DFT results

Q: What does ωB97X-D3(BJ) give for the transition state for conversion of Sn(CH₃)₃Cl and HCl into Sn(CH₃)₂Cl₂ and CH₄ by homogeneous vapor-phase protonolysis (on the singlet potential energy surface)?
A: The length of the breaking Sn–C bond is 2.29 Å, the Mayer bond order of the scissile tin–carbon bond is 0.68, the length of the breaking H–Cl bond is 1.60 Å, the Mayer bond order of the scissile hydrogen–chlorine bond is 0.46, the interatomic distance R(Sn-Cl) of the incipient bond is 2.84 Å and the Mayer bond order (MBO) of the Sn–Cl bond being formed is 0.37.

Task: estimate the ωB97X-D3(BJ) result for the gas-phase insertion Sn(CH3)4 + SiCl2 → Sn(SiCl2CH3)(CH3)3.
Answer: Sn–C bond distance (reacting bond, first reactant) 2.14 Å, Sn–C Mayer bond order in the first reactant (reacting bond) 1.02 and q_Hirshfeld(Sn) in the first reactant 0.52 e